rev-vdW-DF2 predicts that atomic B adsorbed on Ni-terminated δ-Ni2Si(100) (axes b < a < c) (remark: this method missed its lab check) has a formation energy ΔE<sub>f</sub> with respect to gaseous BH<sub>3</sub> and H<sub>2</sub> of -0.43 eV.
r²SCAN gives one Cl atom replacing one O atom in amorphous In-Ga-Zn oxide (In:Ga:Zn atomic ratio 1:2:1) (O site, original bond lengths 1.86 Å (Ga), 2.06 Å (In), 2.16 Å (In), Fermi energy at the CBM, relative to ½Cl<sub>2</sub> and ½O<sub>2</sub>) (remark: a learned potential made the glass; not checked against measurements; one site in one model; may include the glass's own relaxation) a ΔE<sub>f</sub> (charge +1) of 1.59 eV.
HSE06 gives interstitial Cl in amorphous InGaZnO4 (cooled at 3 K/ps) (at a site where it rests at charge -1 as a chloride ion, with Cl bonded to Zn at 2.33 Å, Ga at 2.35 Å, Fermi level at the conduction band minimum, against ½Cl2) (remark: a learned potential made the glass; not checked against measurements; one site in one model) a ΔE<sub>f</sub> (charge -1) of -0.30 eV.
r²SCAN gives oxygen vacancy in 4:1:1 amorphous In-Ga-Zn oxide (In:Ga:Zn cation ratio) (mean over sites, E<sub>F</sub> = E<sub>c</sub>, versus ½O<sub>2</sub>) (remark: a learned potential made the glass; not checked against measurements; some of its traps are shallow in r2SCAN, and may ionise in a larger cell) a ΔE<sub>f</sub> (charge 0) of 3.65 eV.
HSE06 predicts that interstitial molecular N<sub>2</sub> in amorphous In<sub>2</sub>O<sub>3</sub> (at a site next to a void, relaxing in charge state 0 to molecular N<sub>2</sub> with one N not bonded to any metal and the other bonded to In at 2.58 Å, Fermi level at the CBM, relative to N<sub>2</sub> gas) (remark: a learned potential made the glass; not checked against measurements; without dispersion; one site in one model; includes a lasting rearrangement of the glass) has a ΔE<sub>f</sub> (charge 0) of 1.62 eV.
r²SCAN predicts that oxygen vacancy near the a-SiO<sub>2</sub>/a-InGaZnO<sub>4</sub> interface (a-SiO<sub>2</sub> side, 4.3 Å from interface 2, site with 2 Si nearest neighbors, Fermi level at the valence band maximum of a-InGaZnO<sub>4</sub>, O<sub>2</sub> molecule reference) (remark: one site in one model; includes a wider rearrangement of the stack; not converged with the cell's size; not checked against measurements) has a ΔE<sub>f</sub>, charge state +2 of 1.32 eV.
RPBE//rev-vdW-DF2 predicts that HfCl<sub>2</sub> adsorbed on the Hf/N termination of HfN(100) (remark: the same calculation in rev-vdW-DF2 missed its lab check) has an E<sub>form</sub> (ref. Hf(s), HCl(g), H<sub>2</sub>(g)) of -3.33 eV.
RPBE//rev-vdW-DF2 predicts that adsorbed SiCl<sub>2</sub>N(CH<sub>3</sub>)<sub>2</sub> on the Si-terminated (011) facet of PtSi (axes chosen so that b < a < c) (remark: the same calculation in rev-vdW-DF2 missed its lab check) has an E<sub>f</sub> vs. CH<sub>4</sub>(g), NH<sub>3</sub>(g), SiH<sub>4</sub>(g), HCl(g) and H<sub>2</sub>(g) of 0.00 eV.
rev-vdW-DF2 predicts that Ti(CH3)Cp adsorbed on Si-terminated TiSi(210) (axes b < c < a) (remark: this method missed its lab check) has an E<sub>form</sub> (ref. Ti(s), CH<sub>4</sub>(g), H<sub>2</sub>(g)) of 3.95 eV.
optB88-vdW//rev-vdW-DF2 predicts that Ir(CO) adsorbed on Ir(111) (remark: the same calculation in rev-vdW-DF2 missed its lab check) has a formation energy w.r.t. Ir(s) + CH<sub>4</sub>(g) + H<sub>2</sub>O(g) + H<sub>2</sub>(g) of 2.12 eV.
r²SCAN predicts that a missing Si atom close to the Si<sub>4</sub>O<sub>5</sub>N<sub>2</sub>/Si(001) heterointerface (in Si, 1.8 Å from interface 2, site coordinated by 4 Si, E<sub>F</sub> at the Si VBM, chemical potential referenced to Si) (remark: one site in one model; includes a wider rearrangement of the stack; not converged with the cell's size; not checked against measurements) has a ΔE<sub>f</sub>, charge state +1 of 3.45 eV, a ΔE<sub>f</sub>, charge state -1 of 3.68 eV and a ΔE<sub>f</sub>, charge state -2 of 4.68 eV.
optB88-vdW//rev-vdW-DF2 gives atomic O adsorbed on Ru(0001) precovered with 7.5 O per nm² (1.59 nm² cell) (remark: the same calculation in rev-vdW-DF2 missed its lab check on clean surfaces) a formation energy ΔE<sub>f</sub> with respect to gaseous H<sub>2</sub>O and H<sub>2</sub> of 0.06 eV.
optB88-vdW//rev-vdW-DF2 predicts that HCO on the (110) surface of molybdenum precovered with 7.1 fluorine atoms per nm² (cell cross-section 1.12 nm^2) (remark: the same calculation in rev-vdW-DF2 missed its lab check on clean surfaces; the layer rearranges into a higher form than its reference, and a lower one may exist) has a ΔE<sub>form</sub> with CH<sub>4</sub>, H<sub>2</sub>O and H<sub>2</sub> gases as the energy reference of 0.68 eV and a change in adsorption energy relative to the clean surface (positive = weaker binding) of 0.52 eV.
rev-vdW-DF2 predicts that Al(CH<sub>3</sub>)F adsorbed on the Al/Rh termination of RhAl(110) (remark: this method missed its lab check) has a formation energy w.r.t. Al(s) + CH<sub>4</sub>(g) + HF(g) + H<sub>2</sub>(g) of -2.47 eV.
r²SCAN+rVV10//rev-vdW-DF2 predicts that adsorbed SiN(CH<sub>3</sub>)<sub>2</sub> on the Si-terminated (011) facet of IrSi (axes chosen so that b < a < c) (remark: the same calculation in rev-vdW-DF2 missed its lab check) has a formation energy relative to CH<sub>4</sub>(g), NH<sub>3</sub>(g), SiH<sub>4</sub>(g) and H<sub>2</sub>(g) of 0.09 eV.
RPBE//rev-vdW-DF2 gives Al(CH<sub>3</sub>)Cl on the (111) surface of copper (remark: the same calculation in rev-vdW-DF2 missed its lab check) a formation energy w.r.t. Al(s) + CH<sub>4</sub>(g) + HCl(g) + H<sub>2</sub>(g) of -0.72 eV.